First-principles data

Compound; Symmetry; System; Method; Remark; Result
C5H5NO3; Pnma; at 2 GPa; r2SCAN+D3(BJ); -; "maximum distance from C to its first-shell neighbors 1.467 angstrom; volume change -9.384 %"
monoclinic C₄H₂N₂O₄; P2₁/c; at 3 gigapascals; r2SCAN+D3(BJ); -; "maximum distance from C to its first-shell neighbors 1.524 angstrom; volume change -8.900 %"
triclinic C₂₀H₂₀S₂; P1̄; -; HSE06+D3; -; maximum distance from C to its first-shell neighbors 1.500 angstrom
monoclinic C₆H₄S₄; P2₁/c; at 4.5 gigapascals; r2SCAN+D3(BJ); -; "maximum distance from C to its first-shell neighbors 1.346 angstrom; volume change -16.86 %"
monoclinic C₈H₁₈N₂Te₄; C2/m; -; r2SCAN+D3(BJ); -; maximum distance from C to its first-shell neighbors 1.494 angstrom
triclinic C₁₆H₁₀ZnN₄O₂; P1̄; at 1 gigapascals; r2SCAN+D3(BJ); -; "maximum distance from C to its first-shell neighbors 1.436 angstrom; volume change -5.333 %"
thiourea (CH4N2S); Pnma; at 2 GPa; HSE06+D3; -; "maximum distance from C to its first-shell neighbors 1.326 angstrom; volume change -12.92 %"
monoclinic Ti₁₀B₅CSi₄; Pm; +1% [100] uniaxial strain; r2SCAN; -; "maximum distance from C to its first-shell neighbors 2.237 angstrom; avg. transverse strain ε_T -0.290 %"
Ti8C2N3; C2/m; at 6 GPa; r2SCAN; -; "maximum distance from C to its first-shell neighbors 2.114 angstrom; volume change -2.901 %"
monoclinic C₇H₁₃ClN₂O₅; P2₁/c; under +3.6% shear between [001] and [010]; rVV10; doubtful: the cell may not be fully relaxed; maximum distance from C to its first-shell neighbors 1.160 angstrom
triclinic C₈H₇BrO₂; P1̄; at 6 gigapascals; r2SCAN+D3(BJ); -; "maximum distance from C to its first-shell neighbors 1.455 angstrom; volume change -20.34 %"
Si2C3; C2/m; +2% uniaxial strain along [100]; r2SCAN; -; "maximum distance from C to its first-shell neighbors 1.944 angstrom; avg. transverse strain ε_T -0.269 %"
C9H5N; P-1; at 2 GPa; r2SCAN+D3(BJ); -; "maximum distance from C to its first-shell neighbors 1.406 angstrom; volume change -12.32 %"
Sn4Si9C; Cm; -0.8% uniaxial strain along [001]; r2SCAN; -; "maximum distance from C to its first-shell neighbors 2.176 angstrom; avg. transverse strain ε_T 0.161 %"
monoclinic C₁₃H₁₀N₄Te₅; C2; under biaxial strain of +1.5% in the (010) plane; HSE06+D3; -; maximum distance from C to its first-shell neighbors 1.420 angstrom
CS2; Cmce; at 2 GPa; HSE06+D3; -; "maximum distance from C to its first-shell neighbors 1.540 angstrom; volume change -22.46 %"
monoclinic C₈H₆N₂S₆; P2₁/c; at 1 gigapascals; r2SCAN+D3(BJ); -; "maximum distance from C to its first-shell neighbors 1.446 angstrom; volume change -6.598 %"
triclinic C₂₀H₁₄N₄; P1̄; at 6 gigapascals; HSE06+D3; -; "maximum distance from C to its first-shell neighbors 1.427 angstrom; volume change -21.91 %"
triclinic C₁₈H₁₄O₂Se₂; P1̄; under biaxial strain of -0.75% in the (010) plane; r2SCAN+D3(BJ); -; "maximum distance from C to its first-shell neighbors 1.417 angstrom; lattice strain Δd/d_0 of the (010) planes 0.436 %"
monoclinic titanium niobium tungsten carbide Ti₂NbWC₃; Cm; under biaxial strain of -1.2% in the (001) plane; r2SCAN; -; "maximum distance from C to its first-shell neighbors 2.216 angstrom; lattice strain Δd/d_0 of the (001) planes 0.742 %"
C5H4N2O3Se2; P-1; at 1.5 GPa; HSE06+D3; -; "maximum distance from C to its first-shell neighbors 1.497 angstrom; volume change -8.732 %"
orthorhombic Hf₃NbCN₃; Amm2; under biaxial strain of -0.5% in the (001) plane; r2SCAN; -; "maximum distance from C to its first-shell neighbors 2.245 angstrom; lattice strain Δd/d_0 of the (001) planes 0.207 %"
triclinic C₇H₉NO₂S; P1; under biaxial strain of -0.75% in the (100) plane; r2SCAN+D3(BJ); -; "maximum distance from C to its first-shell neighbors 1.495 angstrom; lattice strain Δd/d_0 of the (100) planes 0.718 %"
monoclinic C₂H₈N₂; P2₁/c; at 1 gigapascals; HSE06+D3; -; "maximum distance from C to its first-shell neighbors 1.094 angstrom; volume change -6.325 %"
C4H4I2ZnN2; Imma; -; rVV10; -; maximum distance from C to its first-shell neighbors 1.088 angstrom
α-CF₄; C2/c; at 2 gigapascals; HSE06+D3; -; "maximum distance from C to its first-shell neighbors 1.324 angstrom; volume change -14.42 %"
triclinic HfTi₃CN₂; P1; -; r2SCAN; -; maximum distance from C to its first-shell neighbors 2.223 angstrom
monoclinic C₃ClN; P2₁/m; at 3 gigapascals; HSE06+D3; -; "maximum distance from C to its first-shell neighbors 1.352 angstrom; volume change -20.28 %"
triclinic C₆H₁₂Se₂; P1̄; at 2 gigapascals; HSE06+D3; -; "maximum distance from C to its first-shell neighbors 1.484 angstrom; volume change -14.40 %"
triclinic C₃₄H₄₄; P1̄; at 1.5 gigapascals; HSE06+D3; -; "maximum distance from C to its first-shell neighbors 1.498 angstrom; volume change -9.128 %"
triclinic C₃₂H₁₆B₂Co₂O₈; P1̄; -; rVV10; doubtful: the result may have an error that comes from the set-up or the analysis; maximum distance from C to its first-shell neighbors 1.548 angstrom
orthorhombic CBr₂Se₄; Pna2₁; -; r2SCAN+D3(BJ); -; maximum distance from C to its first-shell neighbors 1.854 angstrom